Computed values

Au$_{\mathrm{Fe}}$ in Sc$_2$FeCo$_3$ in R$\bar{3}$m, rhombohedral (sublattice concentration 1/4) was studied in PBEsol, where its substitutional energy equals 0.01 eV.
Within r²SCAN, the (10$\bar{1}$0) La$_2$Rh$_3$Zn surface in P6$_3$/mmc, hexagonal (4.8-Å-thick slab) is found to have an E$_{surf}$ of 1.28 J/m².
the (100) InAlPAs surface in Pmn2$_1$, orthorhombic (6.1-Å-thick slab) was studied in WC, where its computed VBM–CBM gap equals 0.71 eV.
Cu$_{\mathrm{Ru}}$ in Ru$_3$Ir in P6$_3$/mmc, hexagonal (sublattice concentration 1/18) was studied in HISS, where its near-Fermi-level density of states (DOS, window half-width ≈ 0.4 eV) equals 0.608 states/eV per atom.
Within PET-OMat-S (machine-learned potential), the (110) surface of ReGaSi in P4/nmm (11.2 Å film) is found to have an E$_{surf}$ of 1.70 J/m².
Re$_{\mathrm{Ta}}$ in Sr$_2$ScTaO$_6$ in C2/m, monoclinic (sublattice concentration 1/4) was studied in r2SCAN+rVV10, where its net spin magnetization integrated over the cell equals 2 μB and its maximum site-projected spin moment equals 1.033 μB.
Within r2SCAN+SOC, neutral V$_{\mathrm{Rh}}$ in LaRhPdSbAs in P4/nmm, tetragonal (30-atom host supercell) is found to have a near-Fermi-level density of states (DOS, window half-width ≈ 0.4 eV) of 0.415 states/eV per atom.
Within r2SCAN-L, ZrPt2Si2 in P4/nmm (remark: doubtful: it includes the strain energy of another functional's geometry) is found to have an E$_f$ of -0.80 eV atom⁻¹.
Within MACE-MPA-0 (machine-learned potential), WMoCrC$_3$ in P3m1, trigonal is found to have a polycrystalline shear modulus in the Voigt-Reuss-Hill approximation of 155.6 GPa, a Young's modulus E in the Hill approximation of 405.8 GPa, an elastic stiffness c11 of 584.0 GPa, an elastic stiffness c12 of 231.6 GPa, an elastic stiffness c13 of 205.7 GPa and an elastic stiffness c33 of 654.3 GPa.
A two-dimensional crystal of SnAsTe$_3$ was studied in PBEsol, where its near-Fermi-level density of states (DOS, window half-width ≈ 0.4 eV) equals 0.433 states/eV per atom.
Neutral Zn$_{\mathrm{Mg}}$ (4-fold site) in Mg$_5$Zn$_4$Al$_4$ in P$\bar{1}$, triclinic (26-atom host supercell, chemical potentials taken from the elemental phases) was studied in PBEsol, where its formation energy equals 0.05 eV.
Nb$_6$CuP$_2$ in P$\bar{6}$2m, hexagonal was studied in PBEsol+DMFT, where its largest local d moment surviving at long times in the paramagnet equals 0.133 μB, its largest instantaneous d-shell moment m$_{inst}$ equals 1.740 μB and its mass enhancement m*/m equals 1.111.
Within HSE06, Ga$_{\mathrm{Al}}$ in FeAlGe in P4/nmm, tetragonal (sublattice concentration 1/8) is found to have a near-Fermi-level density of states (DOS, window half-width ≈ 0.4 eV) of 0.307 states/eV per atom.
Ca$_3$YAu$_4$ in Im$\bar{3}$m, cubic was studied in optB86b-vdW, where its near-Fermi-level density of states (DOS, window half-width ≈ 0.4 eV) equals 0.648 states/eV per atom.
the (100) Ir$_2$Co surface in C2/m, monoclinic (9.3-Å-thick slab) was studied in r2SCAN+rVV10, where its near-Fermi-level density of states (DOS, window half-width ≈ 0.2 eV) equals 0.999 states/eV per atom, its spin polarization near the Fermi level equals -16.21 % and its maximum site-projected spin moment equals 2.150 μB.
Within PBEsol, a two-dimensional crystal of Bi$_2$Sb$_2$S$_3$Se$_3$ (remark: doubtful) is found to have an electron affinity of 4.66 eV.